Zr5Pb3 (P63/mcm) | TM | D(E) averaged from about 0.4 eV below to about 0.4 eV above E_F: 0.710 states/eV per atom
FeIr6Pt (P4/mmm, no. 123) | hybrid DFT (HSE06) | D(E) averaged from about 0.4 eV below to about 0.4 eV above E_F: 0.707 states/eV per atom | spin polarization near the Fermi level: 4.35 % | maximum local spin moment: 3.668 Bohr magnetons
SrCa2LaRu (P4/mmm, no. 123) | r²SCAN+SOC | D(E) averaged from about 0.4 eV below to about 0.4 eV above E_F: 0.863 states/eV per atom
Zn3In2Ge3N8 (Cmm2, no. 35) | hybrid DFT (HSE06) | D(E) averaged from about 0.4 eV below to about 0.4 eV above E_F: 0.030 states/eV per atom
YCr4Cu3O12 (Im-3), Mn substituting for Cr, 1 in 8 | DFT (PBEsol) | D(E) averaged from about 0.4 eV below to about 0.4 eV above E_F: 0.401 states/eV per atom | spin polarization near the Fermi level: 63.27 % | total spin moment per cell: 13.03 Bohr magnetons | maximum local spin moment: 2.410 Bohr magnetons
Zr4PtGa3 (Pmm2, no. 25), neutral vacancy on the Ga sublattice (site 2 of 3), supercell size: 32 atoms | hybrid DFT (HSE06) | D(E) averaged from about 0.4 eV below to about 0.4 eV above E_F: 0.561 states/eV per atom
TiNb2 (I4/mmm, no. 139), substitutional Ta on the Ti site, 1 out of 9 | DFT (PBEsol) | D(E) averaged from about 0.4 eV below to about 0.4 eV above E_F: 1.543 states/eV per atom
TaSnS4 (P21/m, no. 11) | HSE06+D3(BJ) | D(E) averaged from about 0.4 eV below to about 0.4 eV above E_F: 0.189 states/eV per atom
Ba2AgAu4Sb3 (C222), Mg substituting for Au (site 3 of 3), 1 in 12 | DFT (PBEsol) | D(E) averaged from about 0.4 eV below to about 0.4 eV above E_F: 0.335 states/eV per atom
TiMo2RuN4 (P-3m1), F substituting for N (next to 3 Mo and 3 Ru), 1 in 16 | optB86b-vdW | D(E) averaged from about 0.4 eV below to about 0.4 eV above E_F: 0.549 states/eV per atom
Nb6WCN6 (Cm, no. 8) | HISS | D(E) averaged from about 0.4 eV below to about 0.4 eV above E_F: 0.040 states/eV per atom
Sc4BiAsSe2 (P2/m, no. 10), neutral vacancy on the Se sublattice (site 2 of 2), supercell size: 32 atoms | mBEEF | D(E) averaged from about 0.4 eV below to about 0.4 eV above E_F: 0.482 states/eV per atom
Nb6Ru7 (R-3m, no. 166) | DFT (r2SCAN) | D(E) averaged from about 0.4 eV below to about 0.4 eV above E_F: 1.122 states/eV per atom
Au6AgIn2Sb (Cm), Pb substituting for In (10-fold site), 1 in 6 | hybrid DFT (HSE06) | D(E) averaged from about 0.4 eV below to about 0.4 eV above E_F: 0.255 states/eV per atom
SnGe11 (R3, no. 146), substitutional P on the Ge site (site 2 of 7), 1 out of 44 | DFT (PBEsol) | D(E) averaged from about 0.4 eV below to about 0.4 eV above E_F: 0.169 states/eV per atom
RuSn2 (I4/mcm, no. 140), substitutional Ti on the Sn site, 1 out of 16 | optB88-vdW | D(E) averaged from about 0.4 eV below to about 0.4 eV above E_F: 0.634 states/eV per atom
D019 Ti3In | DFT-LDA | D(E) averaged from about 0.4 eV below to about 0.4 eV above E_F: 1.213 states/eV per atom
LaRu2Ga2B (P4/mmm, no. 123), substitutional Cd on the Ga site, 1 out of 8 | TM | D(E) averaged from about 0.4 eV below to about 0.4 eV above E_F: 0.385 states/eV per atom
YRh4Si2 (P42/mnm, no. 136), neutral vacancy on the Y sublattice, supercell size: 28 atoms | hybrid DFT (HSE06) | D(E) averaged from about 0.4 eV below to about 0.4 eV above E_F: 0.476 states/eV per atom
Nb2W2S7Te (P1, no. 1), neutral vacancy on the S sublattice (site 1 of 7), supercell size: 24 atoms | r²SCAN+SOC | D(E) averaged from about 0.4 eV below to about 0.4 eV above E_F: 0.336 states/eV per atom
Ti2MoSi2 (P4/mbm, no. 127), substitutional W on the Mo site, 1 out of 6 | DFT (r2SCAN) | D(E) averaged from about 0.4 eV below to about 0.4 eV above E_F: 0.448 states/eV per atom
B2 RhAl (Pm-3m), Re substituting for Al, 1 in 16 | DFT (r2SCAN) | D(E) averaged from about 0.4 eV below to about 0.4 eV above E_F: 0.403 states/eV per atom | spin polarization near the Fermi level: 14.76 % | total spin moment per cell: 3.404 Bohr magnetons | maximum local spin moment: 1.755 Bohr magnetons
Sc3Te2Se2 (P-1, no. 2) | DFT (r2SCAN) | D(E) averaged from about 0.4 eV below to about 0.4 eV above E_F: 0.363 states/eV per atom
ordered Mg0.75Cd0.25B2 (P6/mmm, no. 191) | OFR2 | D(E) averaged from about 0.4 eV below to about 0.4 eV above E_F: 0.212 states/eV per atom | formation energy referenced to the P6/mmm phases of MgB2 and CdB2: 11.71 meV per atom
TiNb5C3 (R3, no. 146), neutral vacancy on the C sublattice, supercell size: 36 atoms | hybrid DFT (HSE06) | D(E) averaged from about 0.4 eV below to about 0.4 eV above E_F: 0.380 states/eV per atom
Hf2Se3 (Cc, no. 9) | DFT (r2SCAN) | D(E) averaged from about 0.4 eV below to about 0.4 eV above E_F: 0.425 states/eV per atom
MgCu2O4 (Imma, no. 74), neutral vacancy on the O sublattice (next to 3 Cu and 1 Mg), supercell size: 28 atoms | hybrid DFT (HSE06) | D(E) averaged from about 0.4 eV below to about 0.4 eV above E_F: 0.083 states/eV per atom | spin polarization near the Fermi level: -85.99 % | total spin moment per cell: 6 Bohr magnetons | maximum local spin moment: 0.958 Bohr magnetons
CaCo3B2 (P6/mmm, no. 191), substitutional La on the Ca site, 1 out of 6 | hybrid DFT (HSE06) | D(E) averaged from about 0.4 eV below to about 0.4 eV above E_F: 0.168 states/eV per atom
Ca6AgGa5 (Cmmm, no. 65) | DFT (r2SCAN) | D(E) averaged from about 0.4 eV below to about 0.4 eV above E_F: 0.461 states/eV per atom
Ta2Fe3Sn (P63/mmc) | DFT (PBEsol) | D(E) averaged from about 0.4 eV below to about 0.4 eV above E_F: 1.005 states/eV per atom | spin polarization near the Fermi level: 3.10 % | maximum local spin moment: 1.571 Bohr magnetons
PtNi2B (Cmcm, no. 63) | hybrid DFT (HSE06) | D(E) averaged from about 0.4 eV below to about 0.4 eV above E_F: 0.360 states/eV per atom
NbMo4SSe9 (Cm, no. 8) | HSE06+D3(BJ) | D(E) averaged from about 0.4 eV below to about 0.4 eV above E_F: 0.273 states/eV per atom